DFT results

Compound	System	Theory	Remark	Root-mean-square deviation of the formation energy from its site average, charge +1 [eV]
F on O's site in amorphous InGaZnO4 of low density (5.53 g/cm³)	Fermi level at the conduction band minimum, against ½F2 and ½O2	DFT (r2SCAN)	a learned potential made the glass; not checked against measurements	0.37